Calculated properties

[HSE] an O vacancy in a stack of amorphous Al2O3 between Pt(111) electrodes, 3.2 Å from the electrode's outer plane at interface 1, in the amorphous Al2O3, at a site bonded to 3 Al, 9.9×10¹³ per cm² (remark: one site in one model; the defect moves or rebonds away from this site; run without spin): Bader electrons gained by the electrode from the defect = 1.23
[B3LYP-D4/C-PCM] third transition state in the aqueous cleavage of the Al-O bond of [Al(OH)3-OSi(OH)3]⁻ (a cluster model of a silicate of Al) by HF2⁻, 3 further explicit waters, etchant at 1 mol/L, a path on which the metal first binds the new group; at this point: Al-O breaks (remark: continuum solvation is poor at so high a charge): r(Al–O_leaving) = 2.791 Å, magnitude of the unstable-mode frequency = 101 cm⁻¹
[rev-vdW-DF2] acac ligand loss from Al(acac)I* to form AlI* + acac* on the Al/Co-terminated (110) surface of CoAl, acac: acetylacetonate (remark: this method missed its lab check; a pose with a barely broken bond is lower; the saddle has no imaginary mode on a rigid slab; DFT didn't follow the whole path): forward activation barrier from the adsorbed reactant = 0.90 eV
[r²SCAN] amorphous InGaZnO_x (In/Ga/Zn molar ratio 3/1/1), O atom (bonded to 2 In and 1 Ga; to 3 In and 1 Ga without the defect; 2.33 Å from the defect) at an O vacancy (charge 0; the missing O was bonded to 2 In and 1 Ga; nearest metals Ga at 1.6 Å, In at 1.9 Å, In at 2.6 Å, In at 3.5 Å and In at 3.7 Å) (remark: not checked against measurements; a learned potential made the glass; it may ionize in a larger cell; with the core hole its sign may differ): initial-state ΔBE(O 1s) vs. the O mean in the defect-free film = 0.70 eV, O 1s BE shift (initial state only, same atom, defective minus pristine) = 0.28 eV
[RPBE-D3//r²SCAN+rVV10] N2O adsorbed on an α-cristobalite SiO2(101) slab carrying 4.9 Si-CH3 per nm², coverage 0.61 per nm², intact (remark: not checked against measurements; at best metastable, as a reacted form is lower in r2SCAN+rVV10): ΔE_ads (negative means binding) = -0.22 eV
[r²SCAN-D4//PBE0-D3(BJ)] gas-phase reaction Sr(dmap)2 + H2O → Sr(OH)(dmap) + Hdmap, dmap: 1-dimethylamino-2-propoxo (remark: not checked against measurements): molar enthalpy of reaction, Δ_rH_m, at 298 K = 44.8 kJ mol⁻¹
[HSE06-D3(BJ)//r²SCAN+rVV10] amorphous TiO2 with 4.1 OH/nm², reaction Mo(NtBu)2(NMe2)2 → Mo(NtBu)2(NMe2)* + NMe2* (Mo(NtBu)2(NMe2)2 = bis(tert-butylimido)bis(dimethylamido)molybdenum), 1.46 nm² cell (remark: r2SCAN+rVV10 missed its lab check on barriers; a higher saddle may lie on the way; a lower path may exist; one patch of a glass that a learned potential made; the saddle covers only part of the step; the saddle may be that of another motion): activation barrier from the adsorbed state = 0.18 eV, transition-state energy relative to the separated reactants = -1.64 eV
[r²SCAN] cubic Y2O3 (Ia-3), migration of the germanium interstitial, path: the lowest for long-range travel, charge 0 (remark: a rival form or path lies close; not checked against measurements): lowest principal value of the elastic dipole difference, saddle point minus orientation-averaged ground state (positive = expansive) = -7.1 eV, middle principal value of the elastic dipole difference between the transition state and the orientational average of the ground state, positive for expansion = 1.1 eV, highest principal value of the activation elastic dipole tensor (saddle point minus orientation-averaged ground state, positive for expansion) = 9.7 eV
[rev-vdW-DF2] SiI3* dissociation into SiI2* and I* on the Si-terminated C49-TiSi2(021) surface (a < c < b) (remark: the surface itself rearranges; DFT didn't follow the whole path; the saddle is mainly another motion than the bond's breaking): I-Si bond length in the transition state (breaking bond) = 2.61 Å, ν‡ (magnitude of the imaginary frequency, fixed slab) = 15 cm⁻¹, net charge on the adsorbate at the saddle point (Bader partitioning) = -0.61 e, ΔZPE‡ (forward) = 0.00 eV
[r²SCAN] amorphous In-Zn oxide (In:Zn = 1:1), Zn atom (bonded to 4 O at 1.95 to 2.12 Å), defect-free, quenched sample 1 (remark: such values missed their lab check; a learned potential made the glass; the sign means little, as η is near 1): ⁶⁷Zn NMR quadrupolar coupling parameter C_Q = 19.3 MHz, EFG asymmetry parameter η = 0.98
[HSE06 (relaxed in HSE06)] substitutional F on the O site in amorphous In-Ga-O (In:Ga = 2:1) (remark: a learned potential made the glass; not checked against measurements; some of its traps are shallow in r2SCAN, and may ionise in a larger cell): σ of ε(+1/-1) over sites = 0.35 eV
[PBE0-D3(BJ)/SMD//B3LYP-D4] the aqueous reaction SiCl4 + HF → HCl + SiFCl3, undissociated molecules at 1 mol/L in pure water, no explicit solvent (remark: checked against only a few measurements; the continuum hydrates HF too weakly): ΔG of reaction (25 °C) = -33.9 kJ mol⁻¹